## a regular O atom near the interface of SiO2 on Si(110), 1.0 Å into the amorphous SiO2 from interface 2, total charge +1, reaction: H in a bond of the channel → H on the interface's O
HISS results
remark: one path at one site in one model; may include a change elsewhere in the stack; not checked against measurements
ΔE‡ (forward): 1.76 eV
reverse reaction barrier: 1.89 eV
EFS − EIS: -0.13 eV

## V_O near the interfaces of SiO2 on the two polar faces of 4H-SiC, 3.1 Å into the amorphous SiO2 from interface 1, the Si face, (0001), of 4H-SiC against SiO2, total charge 0, reaction: Si-Si + NH3 → Si-NH2 + H-Si
RPBE results
remark: one path at one site in one model; the bonds that change differ from those named; an end point may not be fully relaxed; the reactants have a lower arrangement; not checked against measurements
ΔE‡ (forward): 1.16 eV

## O vacancy near the HfO2/SiO2/Si0.75Ge0.25(001) interface (Si0.75Ge0.25 strained to Si), 0.7 Å into the amorphous SiO2 from interface 1, the upper (001) face of Si0.75Ge0.25 against SiO2, total charge 0, reaction: Si-Si + H2O → Si-OH + H-Si
RPBE results
remark: one path at one site in one model; not checked against measurements
ΔE‡ (forward): 0.54 eV
reverse reaction barrier: 1.92 eV
EFS − EIS: -1.38 eV

## V_O near the SiO2/Si0.75Ge0.25(001) interface, Si0.75Ge0.25 strained to Si, 5.7 Å into the amorphous SiO2 from interface 1, total charge 0, reaction: Si-Si + HCl → Si-Cl + H-Si
HSE results
remark: one path at one site in one model; an end point may not be fully relaxed; may include a change elsewhere in the stack; more than one step, with one saddle converged; the reactants have a lower arrangement; not checked against measurements
ΔE‡ (forward): 1.39 eV

## In dangling-bond defect (two In–P back bonds, one In–O) in the interfacial region of HfO2 on In-terminated InP(001), 0.9 Å into the InP from interface 2, the lower cation-terminated (001) face of InP against HfO2, total charge 0, reaction: In-H → bare In + H in a nearby bond
HSE results
remark: one path at one site in one model; the bonds that change differ from those named; not checked against measurements
ΔE‡ (forward): 1.85 eV

## a regular Hf-O bond near the interface of HfO2 on Si(001), 1.7 Å into the amorphous HfO2 from interface 1, the upper (001) face of Si against HfO2, total charge 0, reaction: Hf-O + NH3 → Hf-NH2 + H-O
RPBE results
remark: one path at one site in one model; the bonds that change differ from those named; not checked against measurements
ΔE‡ (forward): 1.61 eV
reverse reaction barrier: 0.48 eV
EFS − EIS: 1.13 eV

## normal near-interface Hf-O bond in the o-Hf0.5Zr0.5O2(100) on a-Al2O3 system, 0.0 Å into the amorphous Al2O3 from interface 1, total charge 0, reaction: among the atoms of Hf-O + H2, a step that breaks Hf-O and H-H and forms Zr-H, Al-H and O-H
HSE results
remark: one path at one site in one model; a more direct path may be much lower; more than one step, with one saddle converged; not checked against measurements
ΔE‡ (forward): 1.91 eV
reverse reaction barrier: 1.37 eV

## Si dangling bond with three Si back-bonds in the near-interface region of Si(001) covered by HfSiO4, 0.5 Å into the Si from interface 2, the lower (001) face of Si against HfSiO4, total charge 0, reaction: Si-Cl + H2O → Si-OH + HCl
r²SCAN results
remark: one path at one site in one model; more than one step, with one saddle converged; not checked against measurements
ΔE‡ (forward): 1.47 eV

## O vacancy near the interface of SiO2 on polar Al0.25Ga0.75N surfaces, 3.0 Å into the amorphous SiO2 from interface 1, the metal face, (0001), of Al0.25Ga0.75N against SiO2, total charge 0, reaction: Si-Si + H2 → Si-H + H-Si
HSE results
remark: one path at one site in one model; an end point may not be fully relaxed; not checked against measurements
ΔE‡ (forward): 0.61 eV
reverse reaction barrier: 1.93 eV
EFS − EIS: -1.32 eV

## threefold-coordinated As with a dangling bond (bonded to one Al, one Ga and one In) near the interface of Al₂O₃ on As-terminated (001) In₀.₅Ga₀.₅As, 1.0 Å into the In0.5Ga0.5As from interface 2, the lower As-terminated (001) face of In0.5Ga0.5As against Al2O3, total charge 0, reaction: As• + H2S → As-SH + H
LC-ωPBE results
remark: one path at one site in one model; the released atom ends up bonded, not free; an end point may not be fully relaxed; more than one step, with one saddle converged; the path dips below its start; HSE06 and r2SCAN have different tops; no saddle lies above both ends; not checked against measurements
ΔE‡ (forward): 0.00 eV

## an O vacancy near the interface of SiO2 on GaN(1-100), 0.7 Å into the amorphous SiO2 from interface 1, total charge +2, reaction: H in the O vacancy + H on a nearby anion → the vacancy + H2
HISS results
remark: one path at one site in one model; the H2 is bound to the site; not checked against measurements
ΔE‡ (forward): 0.53 eV
reverse reaction barrier: 0.68 eV
EFS − EIS: -0.15 eV

## a Ge dangling bond (backed by three O) near the interface of GeO2 on Ge(001), 3.7 Å into the amorphous GeO2 from interface 2, total charge 0, reaction: Ge• + HF → Ge-F + H
RPBE results
remark: one path at one site in one model; not checked against measurements
ΔE‡ (forward): 1.91 eV
reverse reaction barrier: 0.47 eV
EFS − EIS: 1.44 eV

## N(Al)3 dangling-bond defect near the Al0.25Ga0.75N(0001)/Al2O3 interface, 1.1 Å into the Al0.25Ga0.75N from interface 2, the N face, (000-1), of Al0.25Ga0.75N against Al2O3, total charge 0, reaction: N-H → bare N + H on a nearby anion
HISS results
remark: one path at one site in one model; not checked against measurements
ΔE‡ (forward): 1.79 eV
reverse reaction barrier: 0.49 eV
EFS − EIS: 1.30 eV

## O vacancy near the amorphous ZrO2/amorphous Al2O3 interface, 5.4 Å into the amorphous ZrO2 from interface 1, total charge 0, reaction: the O vacancy + H2 → 2 H on its cations
RPBE results
remark: one path at one site in one model; the start was held apart, and is no minimum; the H2 is bound to the site; a doubtful saddle; no saddle lies above both ends; the climb out of an intermediate well exceeds this barrier; more than one step, with one saddle converged; not checked against measurements
ΔE‡ (forward): 0.00 eV

## near-interface Ge dangling bond with two Si and one Ge back-bonds at SiO2 on strain-relaxed Si0.25Ge0.75(001), 0.9 Å into the Si0.25Ge0.75 from interface 1, total charge 0, reaction: Ge-H → bare Ge + H on a nearby anion
RPBE results
remark: one path at one site in one model; the same calculation in HSE06 missed its lab check
ΔE‡ (forward): 1.84 eV
reverse reaction barrier: 0.15 eV
EFS − EIS: 1.68 eV

## regular O atom near the interface of amorphous SiO2 on rutile SnO2(101), 3.7 Å into the amorphous SiO2 from interface 1, total charge +1, reaction: O-H → H on another O, sought towards the channel's middle
HISS results
remark: one path at one site in one model; a higher saddle may be missing; the reactants have a lower arrangement; not checked against measurements
ΔE‡ (forward): 0.58 eV

## Si dangling bond with three Si back-bonds in the near-interface region of Si(001) covered by Al2O3, 0.5 Å into the Si from interface 2, the lower (001) face of Si against Al2O3, total charge 0, reaction: Si-H + H2O → Si-OH + H2
r²SCAN+rVV10 results
remark: one path at one site in one model; the reactants have a lower arrangement; not checked against measurements
ΔE‡ (forward): 1.73 eV
EFS − EIS: -0.41 eV

## an O vacancy near the interface of Al2O3 on In-terminated InP(001), 0.1 Å into the amorphous Al2O3 from interface 1, the upper cation-terminated (001) face of InP against Al2O3, total charge 0, reaction: the O vacancy + H2 → 2 H on its cations
RPBE results
remark: one path at one site in one model; not checked against measurements
ΔE‡ (forward): 0.95 eV

## a Ge dangling bond (backed by two Si and one Ge) near the interface of SiO2 on relaxed Si0.5Ge0.5(001), 1.4 Å into the Si0.5Ge0.5 from interface 1, total charge 0, reaction: Ge-H + H2O → Ge-OH + H2
r²SCAN results
remark: one path at one site in one model; not checked against measurements
ΔE‡ (forward): 1.53 eV
reverse reaction barrier: 1.13 eV
EFS − EIS: 0.40 eV

## an O vacancy near the interface of amorphous SiO2 on β-Ga2O3(-201), 1.0 Å into the β-Ga2O3 from interface 1, total charge +2, reaction: H in the O vacancy + H on a nearby anion → the vacancy + H2
HISS results
remark: one path at one site in one model; not checked against measurements
ΔE‡ (forward): 2.66 eV
reverse reaction barrier: 0.16 eV
EFS − EIS: 2.50 eV

## a Si dangling bond (backed by two N and one O) near the interface of Si4O5N2 on Si(001), 4.1 Å into the amorphous Si4O5N2 from interface 1, total charge 0, reaction: Si-H + HCl → Si-Cl + H2
RPBE results
remark: one path at one site in one model; not checked against measurements
ΔE‡ (forward): 0.61 eV
reverse reaction barrier: 0.82 eV
EFS − EIS: -0.21 eV

## interface-adjacent O vacancy for o-HfO2(100) on a-SiO2, 5.0 Å into the amorphous SiO2 from interface 1, total charge 0, reaction: Si-Si + H2 → Si-H + H-Si
r²SCAN results
remark: one path at one site in one model; may include a change elsewhere in the stack; not checked against measurements
ΔE‡ (forward): 2.01 eV
reverse reaction barrier: 2.83 eV
EFS − EIS: -0.82 eV